{"compound": "dimerized Si0.5Ge0.5(100)-(2×1) with all dimer atoms singly capped by chlorine", "system": "etch step (*Ge)2SiCl2 + HCl(g) → (*Ge)SiCl3 + *GeH (HCl breaking the Si-Ge back bond; once the site has reacted with 1 Cl2), Si site with initial bond lengths Si-Cl 2.03, 2.09 Å and Si-Ge 2.37, 2.43 Å, breaking the 2.37 Å bond, 1.22 nm² cell", "method": "transition-state theory on HSE06-D3(BJ)//r2SCAN+rVV10", "remark": "r2SCAN+rVV10 missed its lab check on barriers; a lower path may exist; includes the strain of a crowded layer; one random arrangement of the alloy; other bonds change too", "log10 of the rate of passage through the TS in s⁻¹ per free site from the gas-phase reactant at 1 Torr and 25 °C": -24.2, "log10 of the rate of passage through the TS in s⁻¹ per free site from the gas-phase reactant at 1 Torr and 250 °C": -12.8, "log10 of the rate of passage through the TS in s⁻¹ per free site from the gas-phase reactant at 1 Torr and 600 °C": -6.7, "log10 k (k in s⁻¹, reaction from the adsorbed state, 25 °C)": -18.1, "log10 k (k in s⁻¹, reaction from the adsorbed state, 250 °C)": -5.7}
{"compound": "the aqueous cleavage of the Si-N bond of Si(CH3)2(NH2)-NHSiH3 (a cluster model of SiCN) by water", "system": "3 further explicit waters, in pure water, direct path with no adduct", "method": "ωB97M-V/C-PCM//B3LYP-D4", "remark": "this method missed its lab check; the change with temperature is unreliable; a lower path may exist; ωB97M-V's Si-N barriers are far below those from measured etch rates", "log₁₀(k_TST/s⁻¹) per bond (pure H₂O, 80 °C)": -8.0, "log₁₀(k_TST/s⁻¹) per bond (pure H₂O, 160 °C)": -5.8}
{"compound": "amorphous multicomponent oxide with In, Ga and Zn cations in a mole ratio of 5:1:3", "system": "O atom (bonded to 3 In and 1 Zn at 1.96 to 2.28 Å), melt-quench model no. 1, without defects", "method": "r2SCAN meta-GGA", "remark": "such values missed their lab check; a learned potential made the glass", "oxygen-17 quadrupolar coupling C_Q [MHz]": -2.10, "EFG asymmetry parameter η": 0.81}
{"compound": "a free-standing (101) film of 5 cation layers cut from tetragonal (P42/nmc) HfO2", "system": "indexed on a 3.6 × 3.6 × 5.2 Å cell, with 3 H2O taken up on each face per 45 Å² cell", "method": "PBEsol on r2SCAN+rVV10 geometries", "remark": "not checked against measurements; it may have no barrier to the lower form; only metastable", "energy with respect to the bulk monoclinic (P21/c) phase and isolated H2O at 0 K [meV per cation]": 111.0}